Computed values

Formula, System, Method, Remark, O–Si bond length [Å], O(surface)-Hf(adsorbate) bond distance [Å]
(101) surface of α-cristobalite SiO₂ with a single-silanol density of 4.9 nm⁻², "surface O atom (bonded to Si, and to Hf of the adsorbate; 0.4 Å below the adsorbate-free surface's top heavy atom) beside the adsorbed product of the step O-Hf(OiPr)3* + H2O → O-Hf(OH)(OiPr)2* + iPrOH (earlier: Hf(OiPr)4 monomer binds at O-H and loses OiPr as iPrOH), coverage 0.61 per nm²", r²SCAN+rVV10, the product may have lower forms, 1.60, 1.94